Simulation summary

crystal & system & method & remark & result \\
\hline
oxygen vacancy in amorphous In–Ga–O (In:Ga = 1:1) & simulation cell of 180 atoms, sample ID 4, Fermi level at the conduction band bottom, energies vs. ½O$_{2}$ & HSE06 (relaxed in HSE06) & a learned potential made the glass; not checked against measurements & formation energy of the most favorable site in the 0 charge state 2.04 eV \\
H interstitial in 10:1:1 (In:Ga:Zn) amorphous In-Ga-Zn oxide & simulation cell of 177 atoms, sample ID 5, Fermi level at the conduction band bottom, energies vs. ½H$_{2}$ & HSE06 (relaxed in HSE06) & a learned potential made the glass; not checked against measurements & formation energy of the most favorable site in the +1 charge state -1.74 eV; minimum formation energy across sites in the -1 charge state, excluding non-hydride configurations at -1 0.98 eV \\
H interstitial in 3:1:1 (In:Ga:Zn) amorphous In-Ga-Zn oxide & simulation cell of 168 atoms, sample ID 1, Fermi level at the conduction band bottom, energies vs. ½H$_{2}$ & r²SCAN & a learned potential made the glass; not checked against measurements; includes a lasting rearrangement of the glass & formation energy of the charge -1 defect at its most stable site as an OH group with two electrons trapped alongside 0.34 eV \\
an O vacancy in amorphous In-Ga oxide (In:Ga = 2:1) & mean over samples, Fermi level at the conduction band minimum, against ½O2 & HSE06 & a learned potential made the glass; not checked against measurements & formation energy of the most favorable site in the +2 charge state 1.31 eV; formation energy of the most favorable site in the 0 charge state 2.34 eV \\
interstitial H in amorphous In-Ga-Zn oxide (In:Ga:Zn = 2:2:1) & 168-atom sample no. 4, Fermi level at the conduction band minimum, against ½H2 & DD-PBE0 & a learned potential made the glass; not checked against measurements; includes a lasting rearrangement of the glass & formation energy of the charge -1 defect at its most stable site as an OH group with two electrons trapped alongside -1.12 eV \\
V_O in amorphous In-Ga-Zn-O (In:Ga:Zn = 4:2:3 at. ratio) & simulation cell of 168 atoms, sample ID 3, Fermi level at the conduction band bottom, energies vs. ½O$_{2}$ & DD-PBE0 & a learned potential made the glass; not checked against measurements; corrected for the glass's own relaxation & formation energy of the most favorable site in the +2 charge state 2.39 eV \\
interstitial H in amorphous Ga2O3 & 180-atom sample no. 3, Fermi level at the conduction band minimum, against ½H2 & HSE06 (relaxed in HSE06) & a learned potential made the glass; not checked against measurements & formation energy of the most favorable site in the +1 charge state -0.18 eV; minimum formation energy across sites in the -1 charge state, excluding non-hydride configurations at -1 0.33 eV \\
an O vacancy in amorphous In2O3 & mean over samples, Fermi level at the conduction band minimum, against ½O2 & DD-PBE0 & a learned potential made the glass; not checked against measurements & formation energy of the most favorable site in the +2 charge state 1.59 eV; formation energy of the most favorable site in the 0 charge state 2.26 eV \\
amorphous indium zinc oxide (In:Zn = 5:1 in atomic ratio) with interstitial hydrogen & sample-averaged, E$_{F}$ = CBM, ½H$_{2}$ reference & HSE06 (relaxed in HSE06) & a learned potential made the glass; not checked against measurements & formation energy of the most favorable site in the +1 charge state -1.59 eV; minimum formation energy across sites in the -1 charge state, excluding non-hydride configurations at -1 0.93 eV \\
oxygen vacancy in amorphous Ga–Zn–O (Ga:Zn = 2:1) & simulation cell of 168 atoms, sample ID 7, Fermi level at the conduction band bottom, energies vs. ½O$_{2}$ & HISS & a learned potential made the glass; not checked against measurements; corrected for the glass's own relaxation & formation energy of the most favorable site in the +2 charge state 3.63 eV \\
hydrogen interstitial (H_i) in a-InGaZnO$_{4}$ quenched at a rate of 3 K/ps & simulation cell of 168 atoms, sample ID 1, Fermi level at the conduction band bottom, energies vs. ½H$_{2}$ & HSE06 (relaxed in HSE06) & a learned potential made the glass; not checked against measurements & formation energy of the most favorable site in the +1 charge state -1.02 eV; minimum formation energy across sites in the -1 charge state, excluding non-hydride configurations at -1 0.85 eV \\
V_O in amorphous In-Ga-Zn-O (In:Ga:Zn = 1:3:2 at. ratio) & sample-averaged, E$_{F}$ = CBM, ½O$_{2}$ reference & HSE06 & a learned potential made the glass; not checked against measurements & formation energy of the most favorable site in the +2 charge state 2.78 eV; formation energy of the most favorable site in the 0 charge state 2.55 eV \\
interstitial H in amorphous In-Zn oxide (In:Zn = 2:1) & 168-atom sample no. 2, Fermi level at the conduction band minimum, against ½H2 & HSE06 (relaxed in HSE06) & a learned potential made the glass; not checked against measurements; includes a lasting rearrangement of the glass & formation energy of the charge -1 defect at its most stable site as an OH group with two electrons trapped alongside 0.14 eV \\
amorphous gallium zinc oxide (Ga:Zn = 1:1 in atomic ratio) with interstitial hydrogen & simulation cell of 162 atoms, sample ID 3, Fermi level at the conduction band bottom, energies vs. ½H$_{2}$ & HSE06 (relaxed in HSE06) & a learned potential made the glass; not checked against measurements & formation energy of the most favorable site in the +1 charge state -0.50 eV; minimum formation energy across sites in the -1 charge state, excluding non-hydride configurations at -1 -0.44 eV \\
V_O in amorphous In-Ga-Zn-O (In:Ga:Zn = 2:1:1 at. ratio) & simulation cell of 171 atoms, sample ID 5, Fermi level at the conduction band bottom, energies vs. ½O$_{2}$ & r²SCAN & a learned potential made the glass; not checked against measurements & formation energy of the most favorable site in the 0 charge state 1.95 eV \\
V_O in amorphous In-Ga-Zn-O (In:Ga:Zn = 3:1:2 at. ratio) & simulation cell of 168 atoms, sample ID 7, Fermi level at the conduction band bottom, energies vs. ½O$_{2}$ & HISS & a learned potential made the glass; not checked against measurements & formation energy of the most favorable site in the +2 charge state 2.11 eV; formation energy of the most favorable site in the 0 charge state 2.98 eV \\